Simulation summary

Within PET-OMat-S (machine-learned potential), CuNiSn (I4/mmm) is found to have a softest optical mode frequency at q = 0 (negative if unstable) of 94.29 1/cm.